Relaxed structures from a DFT study of interstitial H in amorphous In-Si-Zn oxide (In:Si:Zn = 3:1:2)

They can include metastable forms and reference structures, such as a clean host or a free molecule. Learned potentials proposed many of the starting structures, and made any amorphous part.

A periodic cell (HIn30O85Si10Zn20, charge +1), relaxed in r2SCAN:
146
Lattice="12.2445 0 0 0 12.2445 0 0 0 12.2445" pbc="T T T"
Zn 6.608 0.9 0.016
Zn 4.922 10.811 0.106
Zn 0.927 5.099 0.273
O 11.499 0.909 0.366
O 3.642 7.226 0.432
O 6.359 6.967 0.483
Zn 9.411 12.047 0.639
In 8.245 3.441 0.8
O 8.847 5.421 0.767
Si 2.163 7.828 0.766
O 1.006 11.221 0.753
In 7.117 9.043 0.878
O 4.07 4.401 0.981
In 2.773 0.343 1.063
O 5.003 0.337 1.059
O 0.148 3.483 1.102
O 7.858 11.012 1.19
O 6.515 2.463 1.36
O 1.224 6.649 1.429
O 10.617 7.615 1.542
In 4.986 6.177 1.819
O 5.327 9.867 1.77
O 2.273 8.977 1.894
In 4.594 2.913 2.411
In 8.88 6.697 2.369
O 2.639 1.926 2.534
O 10.347 11.723 2.522
Zn 1.081 10.296 2.742
Zn 0.935 2.765 2.771
H 11.071 9.414 2.837
O 8.679 3.375 2.935
O 7.947 8.615 2.851
In 12.011 7.095 2.977
O 3.324 11.545 2.95
In 5.519 11.817 3.035
Zn 7.461 1.822 3.057
In 8.678 10.567 3.155
O 5.488 4.664 3.257
In 3.888 9.321 3.264
O 11.386 1.891 3.394
O 11.705 9.217 3.545
O 0.617 12.047 3.457
Si 11.295 0.276 3.618
O 4.804 7.413 3.55
O 7.645 0.035 3.704
O 5.53 1.614 3.722
O 0.316 4.318 3.749
O 10.307 5.996 3.875
In 10.477 3.745 3.998
O 7.598 6.278 4.009
Zn 7.207 4.394 4.12
O 2.854 4.853 4.12
Zn 6.509 8.175 4.388
O 2.217 9.683 4.472
In 2.297 0.453 4.561
O 0.962 6.722 4.613
O 5.497 10.11 4.561
Si 1.398 5.107 4.682
Zn 4.434 5.747 4.674
O 10.762 12.046 5.076
O 8.861 10.198 5.352
In 8.963 6.747 5.519
Zn 8.487 12.225 5.527
Zn 6.052 2.013 5.563
O 7.612 3.239 5.568
O 3.957 0.349 5.798
O 1.678 2.042 5.922
In 10.934 10.03 5.852
O 10.52 3.548 6.027
Si 1.891 9.856 6.019
O 4.715 3.283 6.111
O 7.199 7.901 6.24
O 6.649 0.358 6.288
O 1.069 4.866 6.278
O 10.444 7.925 6.389
O 0.521 9.083 6.396
In 5.167 11.049 6.426
O 1.553 11.398 6.403
O 4.853 5.929 6.535
In 0.249 7.013 6.621
In 0.026 2.922 6.94
O 3.207 9.315 6.869
Zn 7.971 9.511 7.012
In 3.426 1.874 7.147
O 9.121 0.623 7.222
Si 4.827 4.461 7.226
In 8.713 3.632 7.281
O 8.616 5.818 7.36
Zn 6.662 6.528 7.687
O 11.052 10.93 7.867
O 11.757 1.111 7.955
O 6.661 10.604 7.955
Si 10.403 0.201 8.085
O 6.185 4.51 8.127
Zn 2.045 5.197 8.075
O 1.851 7.066 8.121
O 3.555 4.043 8.208
O 11.594 6.292 8.347
In 7.039 0.495 8.35
In 0.949 11.808 8.41
In 9.817 7.321 8.519
Si 3.275 9.497 8.518
O 5.082 1.581 8.553
O 4.139 10.911 8.577
O 10.14 3.376 8.748
O 0.807 3.782 8.792
O 8.907 9.206 8.753
O 2.418 1.043 8.891
O 7.738 2.332 8.895
O 1.775 9.837 9.088
O 4.01 8.393 9.382
O 9.844 0.133 9.631
O 6.733 7.101 9.64
Zn 5.767 10.476 9.667
In 5.982 3.22 9.762
In 11.297 4.735 9.766
In 0.799 7.626 9.785
Zn 4.156 0.385 9.875
Zn 10.421 10.344 9.93
In 2.128 2.758 10.042
O 11.204 8.564 10.075
Zn 7.688 8.76 10.133
In 9.362 2.145 10.268
O 9.591 6.107 10.268
O 6.221 0.046 10.468
O 0.382 11.607 10.508
O 4.923 5.308 10.833
In 4.961 7.415 10.916
O 4.212 2.833 10.98
O 11.256 2.985 11.091
O 7.53 3.89 11.074
Zn 1.905 10.348 11.112
O 2.332 4.59 11.22
In 7.716 5.982 11.243
O 12.194 6.102 11.151
O 5.949 9.4 11.237
O 3.371 11.559 11.43
Si 3.896 4.339 11.609
O 1.595 8.47 11.614
In 10.535 7.424 11.74
O 1.478 1.827 11.803
O 8.55 8.211 11.778
O 10.651 10.806 11.959
Si 12.011 11.687 12.017
O 8.645 1.488 12.155
Si 12.215 2.327 12.217

A periodic cell (HIn30O85Si10Zn20, charge +1), relaxed in HSE06:
146
Lattice="12.2445 0 0 0 12.2445 0 0 0 12.2445" pbc="T T T"
Zn 6.612 0.898 0.013
Zn 4.947 10.796 0.122
Zn 0.948 5.12 0.259
O 11.495 0.942 0.351
O 3.651 7.239 0.43
O 6.349 6.989 0.481
Zn 9.429 12.048 0.638
In 8.24 3.426 0.794
O 8.768 5.408 0.788
Si 2.18 7.846 0.768
O 1.027 11.274 0.752
In 7.132 9.038 0.894
O 4.103 4.42 0.967
In 2.818 0.314 1.103
O 5.039 0.307 1.081
O 0.157 3.504 1.083
O 7.903 10.981 1.196
O 6.517 2.464 1.361
O 1.238 6.674 1.429
O 10.622 7.527 1.52
In 4.993 6.19 1.812
O 5.351 9.867 1.799
O 2.31 9.007 1.879
O 2.673 1.964 2.421
In 4.615 2.92 2.392
In 8.887 6.682 2.375
O 10.352 11.736 2.54
Zn 0.955 2.763 2.735
H 11.092 9.323 2.701
Zn 1.063 10.276 2.731
O 8.697 3.352 2.93
O 7.979 8.613 2.856
Zn 7.468 1.805 3.048
In 12.009 7.058 2.968
O 3.345 11.567 2.993
In 5.525 11.822 3.063
O 5.482 4.675 3.248
In 8.702 10.565 3.157
In 3.899 9.331 3.276
O 11.413 1.875 3.411
O 11.719 9.177 3.421
O 4.807 7.422 3.54
O 0.636 12.036 3.464
Si 11.315 0.263 3.632
O 7.64 0.012 3.703
O 5.541 1.626 3.717
O 0.319 4.302 3.746
O 10.303 5.972 3.879
In 10.49 3.722 3.993
O 7.613 6.28 4.008
Zn 7.215 4.397 4.094
O 2.834 4.869 4.144
Zn 6.518 8.173 4.382
O 2.227 9.687 4.483
In 2.269 0.377 4.637
O 0.919 6.706 4.63
O 5.488 10.119 4.583
Si 1.377 5.102 4.693
Zn 4.421 5.76 4.665
O 10.798 12.014 5.085
O 8.863 10.202 5.362
In 8.96 6.741 5.519
Zn 8.46 12.206 5.543
Zn 6.06 2.042 5.557
O 7.616 3.263 5.57
O 3.948 0.334 5.825
O 1.679 2.007 5.944
In 10.907 10.04 5.913
O 10.532 3.506 6.014
Si 1.88 9.83 6.028
O 4.702 3.281 6.13
O 7.202 7.888 6.238
O 6.639 0.381 6.296
O 1.041 4.853 6.281
O 10.425 7.925 6.387
O 0.493 9.075 6.362
In 5.181 11.063 6.435
O 1.549 11.369 6.426
O 4.832 5.926 6.532
In 0.216 7.014 6.629
In 0.032 2.907 6.939
O 3.177 9.28 6.884
Zn 7.959 9.492 7.026
In 3.436 1.872 7.149
O 9.123 0.594 7.232
Si 4.8 4.468 7.231
In 8.739 3.625 7.259
O 8.614 5.803 7.346
Zn 6.654 6.516 7.689
O 11.763 1.099 7.947
O 11.05 10.931 7.904
O 6.667 10.624 7.953
Si 10.405 0.204 8.104
O 6.148 4.525 8.137
Zn 2.009 5.202 8.065
O 1.796 7.071 8.137
O 3.524 4.055 8.203
O 11.553 6.278 8.332
In 7.024 0.51 8.35
In 0.968 11.834 8.425
In 9.791 7.297 8.52
Si 3.265 9.497 8.521
O 5.083 1.596 8.555
O 4.141 10.902 8.559
O 10.13 3.37 8.742
O 0.782 3.778 8.794
O 8.905 9.171 8.753
O 2.432 1.063 8.889
O 7.735 2.337 8.878
O 1.777 9.865 9.094
O 3.993 8.404 9.401
O 9.857 0.161 9.646
In 5.989 3.228 9.749
O 6.738 7.099 9.651
Zn 5.759 10.486 9.663
In 11.275 4.733 9.756
In 0.79 7.625 9.812
Zn 4.156 0.396 9.882
Zn 10.475 10.349 9.947
In 2.152 2.802 10.016
O 11.205 8.55 10.093
Zn 7.706 8.743 10.159
In 9.334 2.156 10.262
O 9.571 6.101 10.276
O 6.212 0.055 10.454
O 0.392 11.617 10.506
O 4.941 5.337 10.834
In 4.969 7.433 10.917
O 4.224 2.866 10.962
O 11.142 3.049 11.141
O 7.521 3.882 11.071
O 12.187 6.096 11.132
Zn 1.912 10.365 11.119
O 2.358 4.623 11.209
O 5.969 9.409 11.233
In 7.694 5.971 11.251
O 3.388 11.563 11.459
Si 3.916 4.366 11.601
O 1.604 8.48 11.618
O 1.402 1.882 11.695
In 10.522 7.403 11.729
O 8.557 8.203 11.803
O 10.691 10.83 11.966
Si 12.035 11.733 12.015
O 8.629 1.485 12.15
Si 12.178 2.372 12.184

A periodic cell (HIn30O85Si10Zn20, charge -1), relaxed in r2SCAN:
146
Lattice="12.2445 0 0 0 12.2445 0 0 0 12.2445" pbc="T T T"
Si 12.171 2.372 0.073
Zn 4.869 10.777 0.127
O 3.598 7.117 0.295
O 11.413 0.961 0.395
Zn 0.929 5.196 0.427
O 6.295 6.961 0.452
O 6.174 2.728 0.744
Si 2.21 7.864 0.723
O 0.931 11.284 0.669
O 8.696 5.378 0.831
Zn 9.346 12.059 0.837
In 8.096 3.389 0.868
O 3.984 4.45 1.003
In 7.132 9.013 0.958
In 2.788 0.405 1.096
O 5.045 0.257 1.153
O 0.162 3.498 1.226
O 1.221 6.82 1.502
O 10.536 7.543 1.549
O 7.874 10.954 1.487
O 2.59 9.096 1.676
In 4.929 6.17 1.802
O 5.363 9.889 1.782
In 4.831 2.837 2.309
O 2.917 2.035 2.419
In 8.875 6.618 2.45
Zn 1.22 10.343 2.432
O 10.497 11.679 2.524
Zn 1.215 2.8 2.773
H 0.005 9.42 2.772
In 6.193 11.731 2.841
O 8.613 3.508 2.913
O 7.856 8.522 2.888
O 2.733 11.504 2.932
In 11.875 7.596 3.105
O 5.486 4.656 3.245
O 0.49 0.951 3.289
In 3.952 9.438 3.28
In 9.108 10.236 3.377
O 6.07 1.586 3.494
O 4.813 7.44 3.519
Si 11.229 0.371 3.672
Zn 8.261 1.772 3.785
O 10.315 1.705 3.906
O 0.345 4.06 3.931
O 10.316 5.938 3.896
O 8.04 12.08 3.864
In 10.474 3.824 4.051
O 2.754 4.997 4.067
Zn 7.185 4.38 4.151
O 7.626 6.242 4.153
O 10.386 8.722 4.194
Zn 6.536 8.021 4.399
O 2.288 9.421 4.503
O 5.508 10.284 4.509
In 2.091 0.437 4.65
Zn 4.379 5.771 4.617
O 0.715 6.687 4.632
Si 1.309 5.139 4.694
O 11.445 11.679 4.967
Zn 5.956 1.942 5.397
O 7.713 3.071 5.474
In 9.13 6.908 5.496
O 3.965 0.512 5.668
O 8.877 10.292 5.719
Zn 8.372 12.139 5.765
O 1.642 2.036 6.048
O 4.759 3.293 6.042
Si 1.962 9.751 6.012
In 10.935 9.905 5.967
O 10.575 3.751 6.116
O 1.136 4.931 6.332
O 7.224 7.92 6.267
O 6.591 0.427 6.39
In 5.104 11.143 6.377
O 1.704 11.327 6.375
O 4.865 5.943 6.456
O 0.593 9.036 6.474
In 0.285 6.977 6.737
O 10.518 7.881 6.714
O 3.271 9.265 6.91
O 9.344 0.896 7.037
In 0.022 2.994 6.997
Si 4.858 4.483 7.145
In 3.429 1.927 7.166
Zn 7.904 9.49 7.172
In 8.75 3.581 7.256
O 8.663 5.812 7.322
Zn 6.767 6.501 7.652
O 11.057 11.025 7.913
O 11.812 1.181 8.044
O 6.57 10.637 7.993
Si 10.414 0.324 8.075
O 3.595 4.064 8.13
O 6.207 4.533 8.063
Zn 2.091 5.212 8.166
O 1.931 7.083 8.248
In 0.939 11.819 8.374
In 6.885 0.516 8.465
O 11.67 6.285 8.51
Si 3.27 9.584 8.527
O 4.061 11.042 8.51
O 5.024 1.661 8.609
In 9.806 7.28 8.61
O 10.111 3.395 8.823
O 0.819 3.813 8.848
O 2.386 1.058 8.911
O 7.68 2.33 8.868
O 8.886 9.214 8.873
O 1.772 9.896 9.098
O 4.142 8.621 9.449
O 9.693 0.227 9.55
O 6.745 7.081 9.656
Zn 5.639 10.378 9.662
In 5.949 3.337 9.785
Zn 4.085 0.416 9.896
In 11.293 4.726 9.87
In 0.766 7.591 9.857
Zn 10.367 10.387 9.899
In 2.054 2.733 10.113
O 11.205 8.608 10.123
Zn 7.65 8.779 10.221
In 9.245 2.219 10.335
O 9.604 6.121 10.349
O 6.1 0.002 10.476
O 0.283 11.667 10.481
O 4.903 5.232 10.794
In 4.979 7.382 10.905
O 4.1 2.829 10.975
O 7.666 3.887 10.973
Zn 1.825 10.42 11.134
O 11.207 3.046 11.205
O 2.264 4.609 11.263
In 7.731 5.98 11.296
O 12.174 6.114 11.264
O 5.976 9.41 11.296
O 3.338 11.598 11.474
Si 3.833 4.335 11.642
O 1.593 8.517 11.59
In 10.54 7.488 11.785
O 8.531 8.209 11.835
O 1.415 1.838 11.877
O 10.523 10.902 11.92
Si 11.899 11.757 11.988
Zn 6.427 1.012 12.132
O 8.547 1.447 12.226

A periodic cell (HIn30O85Si10Zn20, charge -1), relaxed in HSE06:
146
Lattice="12.2445 0 0 0 12.2445 0 0 0 12.2445" pbc="T T T"
Si 12.152 2.417 0.028
Zn 4.903 10.752 0.133
O 3.634 7.154 0.287
O 11.421 0.996 0.374
Zn 0.95 5.223 0.416
O 6.301 6.989 0.452
O 6.177 2.709 0.746
Si 2.248 7.894 0.709
O 0.973 11.356 0.657
Zn 9.367 12.052 0.842
In 8.088 3.373 0.868
O 8.605 5.372 0.885
O 4.019 4.485 0.977
In 7.151 8.999 0.999
In 2.842 0.377 1.11
O 5.08 0.219 1.159
O 0.192 3.516 1.192
O 1.267 6.852 1.484
O 7.906 10.93 1.52
O 10.603 7.367 1.562
O 2.631 9.128 1.658
In 4.952 6.184 1.793
O 5.39 9.877 1.812
O 2.92 2.068 2.297
In 4.832 2.847 2.287
Zn 1.253 10.374 2.408
In 8.907 6.593 2.497
H 12.238 9.438 2.529
O 10.505 11.711 2.541
Zn 1.206 2.79 2.743
O 8.62 3.478 2.906
O 7.902 8.497 2.913
In 6.199 11.726 2.858
O 2.738 11.527 2.963
In 11.936 7.682 3.075
O 5.463 4.653 3.234
O 0.498 0.962 3.328
In 3.961 9.43 3.296
In 9.123 10.248 3.378
O 6.047 1.585 3.49
O 4.817 7.437 3.515
Si 11.234 0.382 3.696
Zn 8.272 1.758 3.799
O 10.319 1.707 3.937
O 0.319 4.054 3.911
O 8.031 12.073 3.882
O 10.254 5.904 3.995
In 10.465 3.809 4.078
Zn 7.175 4.35 4.113
O 2.71 5.004 4.057
O 10.499 8.83 4.125
O 7.602 6.215 4.163
Zn 6.556 7.968 4.409
O 2.271 9.411 4.496
O 5.48 10.312 4.517
Zn 4.342 5.762 4.601
O 0.668 6.69 4.602
In 2.054 0.407 4.699
Si 1.264 5.147 4.67
O 11.451 11.687 4.984
Zn 5.961 1.958 5.389
O 7.721 3.071 5.478
In 9.071 6.769 5.576
O 3.93 0.498 5.688
O 8.873 10.259 5.715
Zn 8.349 12.098 5.792
Si 1.943 9.724 6.011
In 10.926 9.896 5.951
O 1.635 2.026 6.07
O 4.747 3.281 6.057
O 10.576 3.712 6.134
O 1.086 4.952 6.308
O 7.224 7.867 6.303
O 6.574 0.441 6.394
O 4.795 5.928 6.446
In 5.103 11.162 6.377
O 1.682 11.296 6.381
O 0.57 9.014 6.46
In 0.236 6.971 6.723
O 10.467 7.851 6.679
O 3.25 9.243 6.903
In 0.024 2.98 7.006
O 9.325 0.864 7.063
Si 4.811 4.483 7.145
In 3.428 1.919 7.165
Zn 7.907 9.458 7.182
In 8.767 3.525 7.263
O 8.65 5.752 7.393
Zn 6.759 6.477 7.716
O 11.055 11.015 7.92
O 11.809 1.164 8.027
O 6.587 10.649 7.977
Si 10.415 0.309 8.086
O 3.541 4.054 8.114
O 6.142 4.553 8.079
Zn 2.054 5.225 8.132
O 1.881 7.092 8.246
In 0.945 11.833 8.374
In 6.854 0.529 8.462
O 11.639 6.289 8.504
Si 3.275 9.592 8.509
O 4.074 11.043 8.466
O 5.018 1.679 8.612
In 9.804 7.283 8.624
O 10.104 3.376 8.837
O 0.792 3.822 8.843
O 2.391 1.071 8.905
O 7.672 2.327 8.873
O 8.896 9.191 8.887
O 1.793 9.927 9.088
O 4.162 8.646 9.438
O 9.724 0.235 9.57
Zn 5.647 10.372 9.641
O 6.772 7.09 9.695
In 5.955 3.35 9.784
Zn 4.082 0.414 9.887
In 11.265 4.73 9.864
In 0.76 7.577 9.871
Zn 10.421 10.392 9.913
In 2.092 2.786 10.072
O 11.216 8.597 10.156
In 9.237 2.21 10.34
Zn 7.698 8.773 10.277
O 9.595 6.135 10.373
O 6.093 0.002 10.456
O 0.287 11.657 10.471
O 4.92 5.275 10.782
In 5.001 7.412 10.905
O 4.119 2.879 10.951
O 7.654 3.889 10.98
Zn 1.837 10.437 11.122
O 2.29 4.654 11.241
O 12.174 6.111 11.245
O 11.107 3.108 11.251
In 7.729 5.972 11.323
O 6.01 9.423 11.292
O 3.366 11.595 11.487
Si 3.851 4.38 11.622
O 1.623 8.53 11.575
O 1.355 1.889 11.756
In 10.548 7.471 11.803
O 8.569 8.223 11.897
O 10.569 10.922 11.941
Si 11.929 11.8 11.983
Zn 6.442 0.994 12.131
O 8.537 1.438 12.226

A periodic cell (In30O85Si10Zn20), relaxed in r2SCAN:
145
Lattice="12.2445 0 0 0 12.2445 0 0 0 12.2445" pbc="T T T"
Zn 4.868 10.768 0.087
O 11.346 0.955 0.311
Zn 0.895 5.124 0.273
O 3.592 7.265 0.416
O 6.319 6.963 0.465
O 6.186 2.735 0.7
O 8.738 5.378 0.716
Zn 9.285 12.091 0.722
In 8.117 3.388 0.786
Si 2.104 7.834 0.775
O 0.806 11.211 0.765
In 7.132 9.001 0.924
O 3.975 4.478 0.966
O 0.101 3.499 1.123
O 5.051 0.206 1.154
In 2.701 0.288 1.176
O 1.162 6.665 1.445
O 7.874 10.934 1.428
O 10.547 7.574 1.492
O 5.295 9.812 1.741
In 4.914 6.184 1.803
O 2.186 8.979 1.906
O 2.924 2.045 2.244
In 4.824 2.828 2.245
In 8.858 6.601 2.344
O 10.545 11.797 2.472
Zn 1.264 2.873 2.627
Zn 0.835 10.308 2.661
O 8.645 3.535 2.847
In 6.196 11.704 2.812
O 8.027 8.566 2.879
In 11.949 7.353 2.984
O 2.524 11.43 3.004
O 0.498 1.105 3.144
O 5.465 4.642 3.205
In 3.826 9.442 3.234
In 9.248 10.294 3.18
O 6.081 1.586 3.441
O 4.791 7.457 3.516
Si 11.287 0.504 3.597
O 11.539 9.348 3.595
Zn 8.249 1.793 3.748
O 0.345 4.099 3.813
O 10.313 6.041 3.841
O 8.072 12.081 3.757
O 10.3 1.741 3.953
In 10.49 3.859 3.987
O 7.585 6.244 4.027
Zn 7.162 4.362 4.064
O 2.805 4.89 4.088
Zn 6.51 8.147 4.328
O 5.51 10.221 4.435
Zn 4.395 5.775 4.604
O 0.815 6.644 4.577
O 2.305 9.39 4.618
In 1.873 0.356 4.735
Si 1.347 5.072 4.666
O 11.742 11.831 4.877
Zn 5.938 1.935 5.336
O 7.686 3.083 5.42
O 9.106 10.18 5.423
In 8.985 6.748 5.494
O 3.862 0.419 5.649
Zn 8.36 12.016 5.636
In 11.175 9.96 5.776
O 4.733 3.244 6.022
O 1.558 2.006 6.065
O 10.52 3.829 6.051
Si 2.008 9.702 6.13
O 6.572 0.363 6.24
O 7.22 7.945 6.187
O 1.097 4.86 6.287
In 5.062 11.087 6.307
O 10.498 7.87 6.387
O 4.9 5.902 6.452
O 1.687 11.266 6.494
In 0.261 6.921 6.635
O 0.633 8.979 6.58
O 9.262 0.703 6.996
In 12.163 2.983 7.007
O 3.355 9.285 6.996
Zn 8.005 9.519 6.996
In 3.388 1.876 7.121
Si 4.85 4.429 7.131
In 8.686 3.61 7.215
O 8.578 5.821 7.332
Zn 6.663 6.529 7.639
O 11.077 10.954 7.815
O 6.604 10.612 7.866
Si 10.394 0.218 8.013
O 11.755 1.129 8
O 6.202 4.474 8.046
O 3.573 4.027 8.106
Zn 2.064 5.171 8.12
O 1.881 7.027 8.171
In 6.878 0.51 8.316
O 11.598 6.289 8.381
In 0.915 11.8 8.438
O 5.019 1.615 8.537
In 9.829 7.347 8.477
Si 3.3 9.552 8.633
O 10.127 3.352 8.698
O 8.88 9.22 8.747
O 4.131 10.971 8.676
O 7.696 2.293 8.787
O 0.772 3.806 8.826
O 2.388 1.03 8.91
O 1.777 9.867 9.142
O 9.709 0.14 9.509
O 4.003 8.451 9.515
O 6.707 7.095 9.615
Zn 5.797 10.438 9.634
In 5.956 3.267 9.748
In 11.224 4.742 9.78
In 0.782 7.62 9.786
Zn 4.078 0.394 9.9
Zn 10.37 10.38 9.89
O 11.19 8.601 10.043
In 2.071 2.751 10.059
Zn 7.68 8.741 10.135
In 9.257 2.169 10.243
O 9.566 6.157 10.228
O 6.111 0.042 10.427
O 0.246 11.583 10.516
O 4.938 5.268 10.808
O 4.129 2.843 10.927
O 7.677 3.862 10.891
In 4.973 7.4 10.958
O 12.152 6.111 11.149
O 11.079 3.068 11.155
O 2.3 4.63 11.188
In 7.706 5.955 11.196
O 5.987 9.429 11.249
Zn 1.784 10.373 11.188
O 3.272 11.574 11.539
Si 3.859 4.346 11.606
O 1.509 8.48 11.633
O 1.317 1.847 11.748
In 10.52 7.463 11.707
O 8.525 8.216 11.776
O 10.464 10.86 11.931
Si 11.844 11.713 12.016
Zn 6.399 1.009 12.108
O 8.515 1.446 12.144
Si 12.093 2.37 12.216

A periodic cell (HIn30O85Si10Zn20, charge +1), relaxed in r2SCAN:
146
Lattice="12.2445 0 0 0 12.2445 0 0 0 12.2445" pbc="T T T"
Zn 4.955 10.845 0.104
O 11.479 0.913 0.323
Zn 0.892 5.119 0.321
O 6.356 6.947 0.535
O 3.582 7.248 0.506
Zn 9.411 12.075 0.643
O 8.98 5.48 0.698
In 8.302 3.467 0.77
Si 2.092 7.853 0.813
O 0.994 11.229 0.76
In 7.115 9.033 0.894
O 4.071 4.394 0.99
In 2.774 0.295 1.119
O 5.035 0.354 1.072
O 0.133 3.476 1.107
O 7.962 10.923 1.222
O 6.576 2.479 1.356
O 10.61 7.811 1.436
O 1.092 6.709 1.465
H 10.55 8.78 1.468
O 5.328 9.87 1.768
In 4.938 6.174 1.852
O 2.17 9.009 1.942
In 4.641 2.879 2.386
In 8.781 6.658 2.352
O 2.671 1.926 2.525
O 10.361 11.856 2.476
Zn 0.983 2.786 2.77
Zn 0.846 10.226 2.829
O 8.716 3.408 2.901
O 7.984 8.579 2.851
Zn 7.535 1.799 3.046
O 3.395 11.556 2.988
In 5.602 11.79 3.034
In 11.977 7.32 3.1
In 8.871 10.512 3.16
O 5.489 4.649 3.262
In 3.846 9.357 3.252
O 11.443 1.943 3.41
O 0.633 12.067 3.449
Si 11.315 0.33 3.606
O 4.793 7.44 3.561
O 11.501 9.297 3.634
O 5.6 1.6 3.702
O 0.348 4.338 3.743
O 10.315 6.076 3.744
O 7.712 12.23 3.656
In 10.52 3.796 3.954
O 7.585 6.231 4.027
Zn 7.19 4.349 4.14
O 2.873 4.905 4.104
Zn 6.484 8.233 4.4
O 2.195 9.692 4.494
In 2.314 0.418 4.577
O 0.975 6.747 4.642
O 5.491 10.095 4.568
Si 1.417 5.138 4.673
Zn 4.458 5.761 4.689
O 10.749 12.07 5.04
O 8.888 10.181 5.348
In 8.952 6.778 5.487
Zn 8.519 12.212 5.49
Zn 6.042 1.974 5.556
O 7.63 3.179 5.557
In 10.995 9.979 5.718
O 3.982 0.358 5.813
O 1.688 2.029 5.92
O 10.538 3.618 5.992
O 4.733 3.275 6.11
Si 1.906 9.844 6.05
O 7.206 7.923 6.231
O 6.67 0.323 6.264
O 1.103 4.865 6.272
O 10.473 7.875 6.363
In 5.173 11.036 6.432
O 1.578 11.394 6.417
O 4.889 5.918 6.55
O 0.556 9.066 6.47
In 0.284 7.001 6.649
In 0.026 2.916 6.908
O 3.238 9.321 6.891
Zn 8 9.535 7.003
O 9.121 0.629 7.2
In 3.425 1.876 7.155
Si 4.853 4.443 7.232
In 8.725 3.627 7.257
O 8.598 5.809 7.314
Zn 6.655 6.537 7.676
O 11.061 10.9 7.787
O 11.756 1.095 7.924
Si 10.414 0.157 8.022
O 6.675 10.605 7.971
O 6.207 4.484 8.139
Zn 2.065 5.177 8.076
O 3.576 4.028 8.209
O 1.874 7.043 8.162
In 7.053 0.497 8.325
O 11.606 6.282 8.357
In 0.943 11.803 8.407
In 9.815 7.303 8.455
Si 3.283 9.51 8.542
O 5.096 1.568 8.551
O 4.153 10.918 8.603
O 10.168 3.33 8.699
O 8.911 9.182 8.741
O 0.818 3.763 8.776
O 2.422 1.038 8.9
O 7.759 2.316 8.933
O 1.78 9.845 9.101
O 3.995 8.405 9.419
O 9.868 0.069 9.583
O 6.687 7.114 9.632
In 11.303 4.702 9.726
Zn 5.786 10.489 9.684
In 5.985 3.193 9.766
In 0.805 7.627 9.802
Zn 4.148 0.378 9.88
Zn 10.446 10.327 9.917
In 2.127 2.757 10.052
O 11.193 8.537 10.053
Zn 7.675 8.751 10.106
In 9.43 2.07 10.224
O 9.528 6.039 10.17
O 6.212 0.057 10.491
O 0.358 11.586 10.501
O 4.869 5.363 10.851
O 4.203 2.866 10.972
In 4.924 7.445 10.961
O 11.249 2.994 11.085
O 7.453 3.927 11.122
Zn 1.901 10.358 11.13
In 7.658 5.991 11.211
O 12.154 6.073 11.156
O 2.297 4.595 11.257
O 5.958 9.4 11.252
O 3.371 11.561 11.458
Si 3.872 4.361 11.62
In 10.462 7.305 11.618
O 1.569 8.477 11.633
O 1.467 1.829 11.796
O 8.525 8.16 11.753
O 10.654 10.778 11.985
Si 12.004 11.681 12.019
O 8.66 1.504 12.116
Zn 6.595 0.97 12.236
Si 12.213 2.33 12.211
